Calculated properties

PBEsol run on rhombohedral yttrium lutetium aluminum sulfide (Y2LuAlS6) (R3, #146) finished: formation energy per atom = -1.81 eV per atom
PBEsol run on Sr3TiAl2O9 (P-3m1) finished: formation energy per atom = -2.90 eV per atom
AM05 run on orthorhombic lanthanum gallium carbide (La2Ga3C) (Imm2, #44) (remark: doubtful: it includes the strain energy of another functional's geometry) finished: formation energy per atom = -0.28 eV per atom
HSE06 run on orthorhombic tungsten selenide (WSe3) (Imma, #74) finished: formation energy per atom = -0.01 eV per atom
LDA run on tetragonal Ga3CuAs2Se2 (P-4m2, #115) finished: formation energy per atom = -0.39 eV per atom
PBEsol run on trigonal strontium arsenide (Sr3As2) (P-3m1, #164) finished: formation energy per atom = -1.11 eV per atom; vs experiment: Sr3As2 (phase not stated): formation enthalpy -147.3 kcal/mol (298 K)
r2SCAN run on tetragonal intermetallic ScPtCd (I4mm, #107) finished: formation energy per atom = -0.86 eV per atom
HSE06 run on AlZr2Ti (P4/mmm) (remark: doubtful: it includes the strain energy of another functional's geometry) finished: formation energy per atom = -0.19 eV per atom